First-principles data

With ωB97X-D3(BJ), we obtain for gaseous CMe2⁻ (doublet, anion of: dimethylcarbon) a C-C distance (center to ligand) of 1.508 Å and a C-C-C angle (at the central atom) of 107 degrees.
With r²SCAN, we obtain for the interstitial C-C pair in Rh (space group Fm-3m) (108-site supercell) a C–C separation in the most stable configuration found of 4.67 Å.
Calculations on gaseous C2H3⁻ (singlet, anion of: vinyl radical) with ωB97X-D3(BJ) yield a C–C separation of 1.352 Å, a shortest C–H bond of 1.099 Å and a maximum C–H bond length of 1.116 Å.
With ωB97X-D3(BJ), we obtain for gaseous CHF2CH2⁻ (singlet, in loosely held pieces, anion of: 2,2-difluoroethyl radical) a C–C separation of 1.326 Å, a shortest C–H interatomic distance of 1.083 Å and a shortest C–F interatomic distance of 1.374 Å.
With ωB97X-D3(BJ), we obtain for gaseous CF3CH2⁺ (singlet, rearranged, cation of: 2,2,2-trifluoroethyl radical) a C–C separation of 1.487 Å, a shortest C–H interatomic distance of 1.104 Å and a shortest C–F interatomic distance of 1.241 Å.
Calculations on the C–C complex, with each C sitting off-centre in its own Ni vacancy, in NiAl (space group Pm-3m) (CsCl type structure, 108-site supercell) with r²SCAN (remark: the two sharing one site, which wasn't tried, may be lower) yield a C–C separation in the most stable configuration found of 1.39 Å.